Calculated properties

Y$_{3}$AsTe$_{2}$ (#164), -0.75% biaxial strain in the (0001) plane by HSE06 hybrid DFT => D(E) averaged from about 0.2 eV below to about 0.2 eV above E$_{F}$ 0.405 states/eV per atom, ΔE vs. the undeformed cell 1.006 meV atom⁻¹, avg. in-plane stress (+ = tension) -0.736 GPa
Zr2Ni2Sn (Cmmm), +0.75% biaxial strain in the (010) plane by r2SCAN meta-GGA => D(E) averaged from about 0.2 eV below to about 0.2 eV above E$_{F}$ 0.595 states/eV per atom, ΔE vs. the undeformed cell 1.417 meV atom⁻¹, avg. in-plane stress (+ = tension) 1.707 GPa
NiHfN$_{2}$ (#141) by r2SCAN meta-GGA (remark: not the ground state; doubtful) => D(E) averaged from about 0.2 eV below to about 0.2 eV above E$_{F}$ 0.444 states/eV per atom
VTaCSe$_{2}$ (#156) by rev-vdW-DF2 => D(E) averaged from about 0.2 eV below to about 0.2 eV above E$_{F}$ 0.228 states/eV per atom
PdSi$_{2}$ (#140) by r2SCAN meta-GGA => D(E) averaged from about 0.2 eV below to about 0.2 eV above E$_{F}$ 0.341 states/eV per atom
La$_{4}$Ag$_{2}$O (#139) by r2SCAN meta-GGA => D(E) averaged from about 0.2 eV below to about 0.2 eV above E$_{F}$ 0.829 states/eV per atom
MgRh$_{2}$In (#225) by HISS => D(E) averaged from about 0.2 eV below to about 0.2 eV above E$_{F}$ 0.240 states/eV per atom
SrAlPd$_{2}$Ga (#119) by rVV10 => D(E) averaged from about 0.2 eV below to about 0.2 eV above E$_{F}$ 0.513 states/eV per atom
Nb3Ru (Immm) by MS0 => D(E) averaged from about 0.2 eV below to about 0.2 eV above E$_{F}$ 0.571 states/eV per atom, mean magnitude of the group velocity on the Fermi surface 5.546 10⁵ m/s
LaNiAl2 (Cmcm) by DFT-LDA => D(E) averaged from about 0.2 eV below to about 0.2 eV above E$_{F}$ 0.619 states/eV per atom
CdGa$_{3}$ (#123) by r2SCAN meta-GGA => D(E) averaged from about 0.2 eV below to about 0.2 eV above E$_{F}$ 0.332 states/eV per atom, mean magnitude of the group velocity on the Fermi surface 14.26 10⁵ m/s
Hf$_{3}$PdAg$_{2}$ (#123) by HSE06 hybrid DFT => D(E) averaged from about 0.2 eV below to about 0.2 eV above E$_{F}$ 0.859 states/eV per atom
SnGe3 (R3m), +1% biaxial strain in the (0001) plane, other dimensions held by PBEsol+D3 => D(E) averaged from about 0.2 eV below to about 0.2 eV above E$_{F}$ 0.072 states/eV per atom
AgLaCuGa$_{2}$ (#119), on the lattice of MgLaCuGa2 by HSE06 hybrid DFT => D(E) averaged from about 0.2 eV below to about 0.2 eV above E$_{F}$ 0.583 states/eV per atom
SrCu$_{3}$ (#166) by r2SCAN meta-GGA => D(E) averaged from about 0.2 eV below to about 0.2 eV above E$_{F}$ 0.367 states/eV per atom, mean magnitude of the group velocity on the Fermi surface 6.870 10⁵ m/s, polarization-averaged intraband plasma energy 5.213 eV, ab-plane unscreened plasma frequency 6.103 eV, c-axis unscreened plasma energy 2.656 eV, directionally averaged resistivity–mean free path product 15.20 10⁻¹⁶ Ω m²
ordered ZrIn$_{0.5}$Al$_{0.5}$ (#123), +1% biaxial strain in the (100) plane by TASK => D(E) averaged from about 0.2 eV below to about 0.2 eV above E$_{F}$ 0.587 states/eV per atom, mean magnitude of the group velocity on the Fermi surface 4.556 10⁵ m/s
1T-VS2 (P-3m1) by r2SCAN meta-GGA => D(E) averaged from about 0.2 eV below to about 0.2 eV above E$_{F}$ 0.338 states/eV per atom, mean magnitude of the group velocity on the Fermi surface 1.507 10⁵ m/s, spin polarisation near the Fermi level 69.32 %, highest spin moment of any atom 1.093 Bohr magnetons
Ti$_{2}$Au (#140) by HSE06 hybrid DFT => D(E) averaged from about 0.2 eV below to about 0.2 eV above E$_{F}$ 0.971 states/eV per atom
Ta$_{4}$Nb$_{3}$ (#166) by r2SCAN meta-GGA => D(E) averaged from about 0.2 eV below to about 0.2 eV above E$_{F}$ 1.311 states/eV per atom
ordered Sn$_{0.125}$Ge$_{0.125}$Si$_{0.75}$ (#146) by OFR2 => D(E) averaged from about 0.2 eV below to about 0.2 eV above E$_{F}$ 0.143 states/eV per atom
ScAlGe (#189) by sX-LDA => D(E) averaged from about 0.2 eV below to about 0.2 eV above E$_{F}$ 0.382 states/eV per atom
Sr$_{2}$Ru$_{4}$Ge$_{2}$AsP (#38) by HSEsol+SOC (remark: doubtful) => D(E) averaged from about 0.2 eV below to about 0.2 eV above E$_{F}$ 0.319 states/eV per atom
La$_{2}$Cu$_{3}$Si (#25) by AM05 => D(E) averaged from about 0.2 eV below to about 0.2 eV above E$_{F}$ 0.627 states/eV per atom
Hf2WN (Immm) by HSE06 hybrid DFT => D(E) averaged from about 0.2 eV below to about 0.2 eV above E$_{F}$ 0.455 states/eV per atom, mean magnitude of the group velocity on the Fermi surface 3.800 10⁵ m/s